Formula, Symmetry, System, Functional, Remark, Result, experiment
La2PbO, R-3m, temperature: 300, Boltzmann equation in the hybrid HSE06, -, mean ratio of phonon linewidth to phonon frequency at room temperature from the Boltzmann equation with HSE06 force constants 4.00 %; off-diagonal fraction κ_OD/κ_L at room temperature from phonon Boltzmann transport at the HSE06 level 3.00 %, -
AlRe, P4/nmm, -, r²SCAN, -, G-modulus 161 GPa; Young's modulus of elasticity 394 GPa, -
SnO2, Pbcn, -, "a learned potential, quasi-harmonic to first order, on a structure that the potential relaxed and DFT didn't", -, thermal expansion coefficient along the c axis at room temperature from a machine-learned potential 2.3 ppm/K, "SnO2 (rutile, P42/mnm): linear thermal expansion coefficient = 3.7 10⁻⁶/K (along c)"
ThLaN2, R-3m, -, optB86b-vdW, -, density 9.35 g/cc; energy relative to competing phases -11 meV atom⁻¹; D(E_F) 0.34 per eV per atom, -
Bi5LaO9(001) surface, Cm, -, r2SCAN+rVV10, perhaps lowered by a distortion, surface energy 0.4 J m-2, -
BaSb2O6, P-31m, "gap: HSE06, wavelength: 589, thickness: 500", "r2SCAN with independent particles and HSE06's gap, at 589 nm", -, refractive index at 589 nm (for photon energies below the direct gap) 1.80; double refraction at 589 nm (if that is longer than the direct-gap wavelength) 0.031, -
MnMgTe2, I-42d, -, r²SCAN, -, frequency of the softest optical mode at the Brillouin-zone center 54 cm⁻¹, -
YSc2Zn9, R-3m, -, r²SCAN, -, formation energy per atom -0.4 eV/atom, -